crystal & symmetry & system & method & result \\
\hline
MgPd5 & P-62m & on the lattice of RuPd5 & r2SCAN meta-GGA & wavenumber of the lowest-lying optical phonon at the Brillouin zone centre (negative if imaginary) 98.88 1/cm \\
Al$_3$BN$_4$ & P-43m & biaxial ε$_∥$ = +1%, (110) plane & r2SCAN meta-GGA & wavenumber of the lowest-lying optical phonon at the Brillouin zone centre (negative if imaginary) 346.8 1/cm; mean electronic dielectric constant ε$_∞$ 4.515; polarization-averaged long-wavelength refractive index 2.125 \\
InSbS$_3$ & C2/m & biaxial ε$_∥$ = -0.5%, (100) plane & PET-MAD-S 1.6+D3(BJ) (machine-learned potential) & wavenumber of the lowest-lying optical phonon at the Brillouin zone centre (negative if imaginary) 14.42 1/cm \\
BaAu2As2 & P21/m & - & PET-OMat-S (machine-learned potential) & wavenumber of the lowest-lying optical phonon at the Brillouin zone centre (negative if imaginary) 27.18 1/cm \\
Nb6RhAu & Pm-3 & - & HSE03 & wavenumber of the lowest-lying optical phonon at the Brillouin zone centre (negative if imaginary) 66.54 1/cm \\
PNO & P32 & - & r2SCAN meta-GGA & wavenumber of the lowest-lying optical phonon at the Brillouin zone centre (negative if imaginary) 169.0 1/cm; direction-averaged lattice contribution to the thermal conductivity at 300 K 17.25 W/(m K); κ$_{ph}$(300 K) perpendicular to the c axis 12.98 W/(m K); lattice thermal conductivity κ$_L$ along c at 300 K 25.80 W/(m K); average lattice thermal conductivity of the isotopically pure crystal at 300 K 17.27 W/(m K) \\
Ni$_3$InSn$_2$ & P6/mmm & +3% equibiaxial strain in (0001), other strain components zero & GGA-PBEsol & wavenumber of the lowest-lying optical phonon at the Brillouin zone centre (negative if imaginary) 84.51 1/cm \\
TaNbPt$_2$Zn$_8$ & C2/m & - & GGA-PBEsol & wavenumber of the lowest-lying optical phonon at the Brillouin zone centre (negative if imaginary) -62.32 1/cm \\